{"formula": "Ta₆WSi₇", "sg": "C2/m, monoclinic", "xc": "DFT (PBEsol)", "N(E) within ~0.4 eV of EF [states/eV per atom]": 0.374}